First-principles data

According to DFT (r2SCAN), zinc at an interstitial site in IrO₂ (iridium oxide) (space group P4₂/mnm, No. 136) (remark: not checked against measurements) has a solution energy (against bulk Zn) of 1.81 eV.

According to r2SCAN molecular dynamics, the recoil ejection of Br from the surface of pristine Al(110) after an uptake of 4.4 Br atoms nm⁻² (outermost Br atom with 1 Br-Al bond to the surface, recoil along the outward surface normal, 0.90 nm² cell, 0 K) (remark: this method missed its lab check on differences between elements' cohesive energies) has a threshold recoil energy (at which the Br leaves as BrAl) of 3.77 eV.

According to DFT (r2SCAN), F on O's site in amorphous In-Ga oxide (In:Ga = 1:5) (at an O site originally bonded to Ga at 1.85 Å, Ga at 1.90 Å, Ga at 1.91 Å) (remark: a learned potential made the glass; not checked against measurements; one site in one model) has a Fermi level, counted upwards from the conduction band minimum, at which the ion takes two electrons and parts into a neutral O vacancy and a distant ion (charge +1) of 0.48 eV.

According to rev-vdW-DF2, the band of the Hf-Cl stretch of Cl bonded to Hf (the higher in wavenumber of 2 such; one mode per cell) at the reacting site before the step O-H* + O-HfCl3* → (O)2HfCl2* + HCl (earlier: HfCl4 binds at O-H and loses Cl as HCl) on amorphous InGaZnO4 with 6.9 OH per nm² (1.2 nm² cell) (remark: such values missed their lab check in r2SCAN+rVV10; one small patch, and a learned potential made the glass) has a harmonic wavenumber of 377 cm-1.

At the r2SCAN on HSE06 geometries level, a pair made of germanium on the yttrium site and hydrogen at an interstitial site in bixbyite yttrium oxide (charge +1, spin 1/2, on the Y site with 6 O at a mean 2.28 Å, about C1 symmetry, nucleus: O with 1 Ge at 1.82 Å and 3 Y at 2.32 to 2.47 Å, 1.82 Å from the atom with the most spin) (remark: this charge is never the stable one; in a test radical the isotropic part was over 25% off the all-electron value) shows an isotropic ¹⁷O hyperfine coupling a of -43.7 MHz and an axial ¹⁷O hyperfine coupling b (A∥ = a + 2b) of -14.3 MHz.

According to DFT-LDA, rutile-structured TiO₂ with Ga-for-Ti and Cl-for-O substitutions (1 and 1, respectively, per 16-f.u. supercell) (most stable configuration found, cell and ions fully relaxed, Cm symmetry, ideal rutile axes (a ≤ b)) (remark: not checked against measurements; the rutile cell can't hold a distortion that may lower it; undoped rutile TiO2 comes out much too soft; includes local shifts around the defects) has a mean polar displacement of Ti along a of 0.060 Å, a mean polar displacement of Ti along b of 0.060 Å and a mean polar displacement of Ti along c of 0.013 Å.

According to rev-vdW-DF2, the reaction Rh(CH2CHCHCH2)(Cp)* → Rh(CH2CHCCH2)(Cp)* + H* on Rh(211) precovered with 1.7 (Cp) per nm² (in-plane cell area 1.78 nm²) (remark: this method missed its lab check on clean surfaces' barriers; the layer rearranges into a higher form than its reference, and a lower one may exist; the search may have missed a lower arrangement of the layer) has an activation barrier from the adsorbed reactant of 0.62 eV and an energy of the transition state relative to the gas-phase reactant of -2.12 eV.

At the r2SCAN+rVV10 level, the etch step (*N)3SiF + HF(g) → (*N)2SiF2 + *NH (HF breaking the Si-N back bond, with a neighbouring group of the surface as the proton's relay) on non-crystalline Si₃N₄ with surface concentrations [NH₂] = 4.3 nm⁻² and [NH] = 4.3 nm⁻² (cleavage of the 1.78 Å bond of the Si initially coordinated by F at 1.60 Å and N at 1.73, 1.76 and 1.78 Å, cell area 1.16 nm²) (remark: not checked against measurements; one patch of a glass that a learned potential made; one site of one small amorphous model; the surface is metastable, as it has a lower form) shows an adsorption energy before reaction (negative if bound) of -0.86 eV.